Crystal; Case; Functional; Remark; Adsorption energy of the reactant in the initial state, negative when bound [eV]; Energy of the product relative to the separated reactants [eV]
Si(100)-(2×1), with one F on each dimer atom; "etch step (*Ge)2SiF2 + HF(g) → (*Ge)SiF3 + *GeH (HF breaking the Si-Ge back bond; once the site has reacted with 1 F2; Ge in place of three of the site's Si neighbours), 1.18 nm² cell"; RPBE//r2SCAN+rVV10; not checked against measurements; 0.08; -0.57